DFT (r2SCAN) run on Mn₄MgS₈ (R3̄m, rhombohedral) finished: dNN(Mn–S) = 2.37 Å, dNN(Mg–S) = 2.55 Å
r2SCAN+rVV10 run on Ca2EuAsCl3 (P4/mmm) finished: heat of formation = -2.33 eV atom⁻¹
DFT (r2SCAN) run on Ta₂Ag₂O₇ (Fd3̄m, cubic) finished: avg. Bader vol. (Ag) = 16.3 Å3, avg. Bader vol. (Ta) = 8.8 Å3, avg. Bader vol. (O) = 12.9 Å3
DFT (r2SCAN) run on RhSrGeSi₂ (I4mm, tetragonal) finished: imaginary part of the dielectric constant due to interband transitions at 3 eV = 14, imaginary part of the dielectric constant due to interband transitions at 5 eV = 7.6